Calculated properties

Task: estimate the HSE06 hybrid DFT result for the (110) face of Zn2GeSiN4 (I-4, tetragonal) (top layer N, then ZnSi, from the bulk band edges).
Answer: electron affinity 3.08 eV

Task: estimate the r2SCAN meta-GGA result for the (01-12) face of ternary skutterudite Rh2Ge3Se3 (top layer Se, then 2 Ge, from the bulk band edges).
Answer: electron affinity 4.18 eV

Q: What does HSE06 hybrid DFT give for the (0001) face of W2MoSe6 (P3m1, trigonal) (top layer Se, then W, Se and Se, from the bulk band edges)?
A: The electron affinity is 3.79 eV.

Q: What does r2SCAN+rVV10 give for the (001) face of BaCaSiS4 (P21/m, monoclinic) (top layer Ba, then S, from the bulk band edges)?
A: The electron affinity is 0.67 eV.

Task: estimate the r2SCAN meta-GGA result for the (102) face of Ag2InBSe4 (I-4, tetragonal) (top layer Se, then Ag2InBSe2, from the bulk band edges).
Answer: electron affinity 4.65 eV

Task: estimate the HSE06 hybrid DFT result for the (001) face of Ga4TiO8 (C2/m, monoclinic) (top layer O, then Ga, from the bulk band edges).
Answer: electron affinity 5.12 eV

Q: What does HSE06 hybrid DFT give for the (001) face of CsSmZnTe3 (Cmcm, orthorhombic) (top layer a half layer of CsZnTe, then Te, from the bulk band edges) (remark: 4f levels left out)?
A: The electron affinity is 2.77 eV.

Q: What does r2SCAN meta-GGA give for the (110) surface of Zn2GeSiAs4 (I-4) (ending in ZnSiAs2 over ZnGeAs2, from the bulk band edges)?
A: The electron affinity is 4.18 eV.